RuBaAs [#129] | r²SCAN | ρ0λ along c 46.39 10⁻¹⁶ Ω m²
hexagonal close-packed Ir | GGA-PBEsol | elastic modulus C33 666.2 GPa | elastic modulus C44 107.6 GPa | VRH Poisson's ratio 0.316 | polycrystalline longitudinal sound velocity 5.151 km s⁻¹ | transverse sound velocity vt of the polycrystalline aggregate 2.674 km s⁻¹ | Debye temperature from elastic constants 368.7 K; vs measured: Ir (Fm-3m): Poisson's ratio 0.26, longitudinal speed of sound 5.444 km/s (298 K, quasi-isotropic); Ir (fcc, Fm-3m): transverse speed of sound 3050 m/s, Debye temperature 425 K (0 K)